r2SCAN+rVV10 gives a Pca2_1 Hf0.5Zr0.5O2(111) ferroelectric capacitor with Pt(111) electrodes under short-circuit boundary conditions (6 cation planes thick, ordered alloy, fcc Pt strained to fit the film, abrupt single-domain model, polarization counted from cubic fluorite, with 1 O added for each outermost cation at its top interface, at the top electrode) (remark: this method missed its lab check; an electrode reconstructed; includes any change in the interface's bonding) a Φ_n(P away from electrode) − Φ_n(P toward electrode) of -0.30 eV and an effective screening length of -0.041 Å. HSE gives a W interstitial (W_i) in rhombohedral lanthanum aluminate (remark: a lower state may be missing; spin-orbit coupling matters here, and is left out; less sure for a partly filled d or f shell; r2SCAN misplaces the host's 4f levels; the host's gap may be too narrow; the guest may have taken a host atom's site; this method missed its lab check) a (5+/4+) transition level above the valence band of 2.77 eV, a (5+/4+) transition level below the conduction band of 2.71 eV, a (4+/2+) transition level above the valence band of 2.91 eV and a (4+/2+) transition level below the conduction band of 2.57 eV. LC-ωPBE-D3(BJ)/SMD//B3LYP-D4 gives the aqueous oxidation of the Si-Si bond of Si(NH2)3-SiH3 (a cluster model of silicon-rich nitride) by H2O2 (3 more waters included explicitly, 1 mol dm⁻³ etchant, oxidation proceeds stepwise) (remark: this method missed its lab check; the change with temperature is unreliable) a log10 of the reaction rate per bond in 1/s from the Eyring equation at 80 °C with 1 M etchant of 3.1. GGA-PBEsol predicts that a Sn interstitial (Sn_i) in gallium phosphide (GaP) (at the global minimum of its migration energy profile) (remark: a rival form or path lies close; not checked against measurements) has a charge-state +2 relaxation volume, Fermi level pinned to the valence band edge of 30.5 Å3 and a charge-state +2 relaxation volume, Fermi level pinned to the conduction band edge of 23.7 Å3. r2SCAN+rVV10 predicts that the etch step (*Si)2(*SiH)SiI + HI(g) → (*Si)(*SiH)SiI2 + *SiH (HI breaking the Si-Si back bond) on H-Si(100) surface (2×1, 1 H on each dimer atom) (periodic slab with a lateral area of 1.18 nm²) has a Si-I distance at the transition state (a bond that the reaction forms) of 3.30 Å, a Si-H distance at the transition state (a bond that the reaction forms) of 1.78 Å, a scissile I–H bond length in the transition structure of 2.39 Å, a TS bond distance of the Si–Si bond cleaved in the reaction of 2.64 Å and a ν_imag(TS) (lower bound) of 427 cm-1. r2SCAN ΔSCF on r2SCAN+rVV10 geometries predicts that an F atom (bonded to Mo, and to Hf of the surface; accepting an H bond from O; F-Mo 2.12 Å, F-surface Hf 2.16 Å; one of 2 alike) of intact adsorbed MoF6 on (-111) face of monoclinic-phase HfO2 hydroxylated to 2.3 terminal and 2.3 bridging OH nm⁻² with 2.3 coadsorbed H2O nm⁻² (adsorption density 0.76 nm⁻²) (remark: not checked against measurements; a bond of the surface opens) has a F 1s core-electron binding energy shift (ΔCEBE) relative to F bound to Mo in an isolated MoF6 molecule of -3.56 eV, an initial-state component of the F 1s binding energy shift with respect to F bound to Mo in gaseous MoF6 of -2.37 eV and a screening contribution to the F 1s binding energy shift with respect to F bound to Mo in gaseous MoF6 of -1.19 eV. r2SCAN ΔSCF predicts that a Hf atom (bonded to 6 O at 2.04 to 2.37 Å and 1 N at 2.63 Å; 2.3 Å from the defect's centre; 2.7 Å into the monoclinic HfO2(010) from the electrode's outer plane) at an O vacancy (2.2 Å into the monoclinic HfO2(010) from the electrode's outer plane) in a stack of TiN(001)–monoclinic HfO2(010)–TiN(001) sandwich structure (remark: atoms' shifts narrowly missed their lab check; one small model of the interface; the stack has a lower, rebuilt form; without the defect, a final state screened by an electron from the metal, up to 1 eV under the poorly screened one; a final state screened by an electron from the metal, up to 1 eV under the poorly screened one; the frozen core made Hf's shifts 21% too large in test molecules) has a XPS binding-energy shift of Hf 4f from the same atom's defect-free value of -0.45 eV. harmonic transition-state theory on r2SCAN+rVV10//rev-vdW-DF2 gives the reaction Mo(CH2CHCH2)Cp(CO)2* → Mo(CH2CHCH)Cp(CO)2* + H* on Mo(110) precovered with 4.6 NH per nm² (simulation cell of 1.75 nm² in the surface plane) (remark: the same calculation in rev-vdW-DF2 missed its lab check on clean surfaces' barriers; the barrier may be too high, as the path starts above the reactants' lowest state; may be too fast, as any rise to the separated fragments isn't counted) a log₁₀ of the forward rate constant k_f (s⁻¹) at 200 °C of 1.0, a log₁₀ of the forward rate constant k_f (s⁻¹) at 300 °C of 3.2, a log₁₀ of the forward rate constant k_f (s⁻¹) at 400 °C of 4.7 and a decadic logarithm of the reactive sticking coefficient at 300 °C in the absence of blocking by the layer of 0.0.